DFT results

r2SCAN on HSE06 geometries run on elemental silicon, Re_i, charge 0, spin 1/2, about D2 symmetry, nucleus: Si with 4 Si at 2.35 to 2.36 Å, 5.95 Å from the atom with the most spin, mean of 4 alike (remark: sensitive to the k-mesh; the isotropic part lacks core polarization) finished: isotropic ²⁹Si hyperfine coupling a = -16.3 MHz, axial ²⁹Si hyperfine coupling b (A∥ = a + 2b) = -0.91 MHz